aluminum-doped ZrO2 in the polar Pca2_1 phase, Al on 6.25% of cation sites with compensating V_O on 1.56% of O sites ((001) epitaxial film, 0% biaxial strain, alloy modeled by one Zr30Al2O63 SQS) was studied in r2SCAN+rVV10, where its crystal density equals 5.866 g/cc and its effective frequency of the polar phonons equals 275 cm-1.
NiSi (MnP-type) (111) twin GB with O interstitials (segregant areal density 0.88 nm^-2) was studied in PBEsol + Landauer transport (remark: the same calculation in r2SCAN missed its lab check on pure metals' clean boundaries; may not be converged), where its change in specific resistance relative to the clean grain boundary equals 0.060 fΩ m², its AR equals 1.53 fΩ m², its mean electron reflection probability equals 48.7 % and its conductance per area from the Landauer formula equals 0.3190 ×10¹⁵ S/m².
Within r2SCAN+rVV10//rev-vdW-DF2, CH2C(a) → CH2(a) + C(a) on the molybdenum (110) surface (remark: not checked against measurements) is found to have an energy of reaction with all species adsorbed separately of -0.28 eV.
A Ga atom (bonded to 4 O at 1.81 to 1.94 Å) in a-InGaZnO4 cooled at a rate of 270 × 10¹² K/s (defect-free, melt-quenched sample 3) was studied in r2SCAN with semicore states (remark: such values missed their lab check; a learned potential made the glass), where its ⁷¹Ga quadrupolar coupling constant C_Q equals 24.4 MHz.
HfCl4 adsorbed on a full inhibitor layer of benzotriazole (bound by benzotriazole + OH* → C6H4N3* + H2O; 2.1 per nm²), less one molecule per cell, on amorphous SiO2 with 4.1 OH per nm² (1.45 nm² cell, gas at 10 Pa) was studied in transition-state theory on r2SCAN+rVV10 (remark: not checked against measurements; one patch of a glass that a learned potential made; the reference layer relaxed to a lower form; the slab has a lower form; with estimated vibrations), where its log10(equilibrium coverage) of the molecularly adsorbed species at 250 °C, as a fraction of sites and with reactions neglected equals -0.1.
Within HSE06 hybrid DFT, substitutional Ti on the Si site in hafnon (HfSiO4) is found to have a shortest Ti–O separation, defect charge +2 of 1.76 angstrom, a displacement of Ti from the lattice site in charge state +2 of 1.01 angstrom, a shortest Ti–O separation, defect charge 0 of 1.76 angstrom, a displacement of Ti from the lattice site in charge state 0 of 0.00 angstrom, a shortest Ti–O separation, defect charge -1 of 1.85 angstrom and a displacement of Ti from the lattice site in charge state -1 of 0.00 angstrom.
the reaction Ru(EtCp)* → Ru(cyclo[C(CH2CH3)CCHCHCH])* + H* on Ru(10-15) was studied in r2SCAN+rVV10//rev-vdW-DF2 (remark: this method puts whole depositions too far uphill), where its energy of reaction with all species adsorbed separately equals 0.10 eV.
a pair of neutral K and Os atoms in vacuum (lowest electronic state obtained, classical binary collision, repulsive part of the potential only, energy in the centre-of-mass frame) was studied in scalar-relativistic LDA (remark: not checked against measurements), where its momentum-transfer cross section at 100 eV equals 4.12 Å², its momentum-transfer cross section at 300 eV equals 2.62 Å², its momentum-transfer cross section at 1000 eV equals 1.46 Å² and its momentum-transfer cross section at 3000 eV equals 0.760 Å².
Substitutional Os on the Hf site in baddeleyite-type HfO2 (ground-state configuration in each charge state) was studied in HSE06 hybrid DFT (remark: the supercell may bias an open shell's anisotropy; not checked against measurements), where its minimum eigenvalue of the elastic dipole tensor P(q = -1), electron chemical potential at the VBM (positive for a defect that expands the host) equals -5.2 eV, its elastic dipole P_mid (intermediate eigenvalue, positive for outward expansion of the crystal), charge -1, E_F = VBM equals -0.2 eV and its highest principal component of the elastic dipole tensor, P_max (charge state -1, Fermi level at the valence band maximum, positive for expansion of the host) equals 4.4 eV.
Within DD-RSH-CAM, substitutional Re on the Si site in sinoite (Si2ON2) (remark: spin-orbit coupling matters here, and is left out; less sure for a partly filled d or f shell; a charge may not be stable; the host's gap may be too wide) is found to have a (1-/2-) CTL above the VBM of 6.44 eV, a (1-/2-) CTL below the CBM of 1.67 eV, a (2-/3-) CTL above the VBM of 6.68 eV and a (2-/3-) CTL below the CBM of 1.43 eV.
Within RPBE on rescaled r2SCAN geometries, S in an interstitial position in RuSi [No. 221] (S2 partial pressure of 1 bar, provided no compound precipitates) (remark: not checked against measurements; the small cell strains the interstitial, raising its energy) is found to have a log10 of the sulfur solubility (atoms per host atom) at 100 °C of -83.3, a log10 of the sulfur solubility (atoms per host atom) at 400 °C of -48.1 and a log10 of the sulfur solubility (atoms per host atom) at 800 °C of -31.8.
Within HSE06 (partly with r2SCAN force constants) + T-matrix and Boltzmann transport, substitutional O in C [No. 227] (q = -2, n_def = 1 × 10²⁰ cm⁻³, no scattering by free carriers) (remark: the same calculation in r2SCAN missed its lab check on dopants that give free carriers; from a small supercell, whose images affect the defect strongly) is found to have a lattice thermal conductivity at 300 K with defect scattering from the mass difference only of 2240 W/m·K and a κ_lat at 300 K with the defect modeled as a pure force-constant perturbation of 778 W/m·K.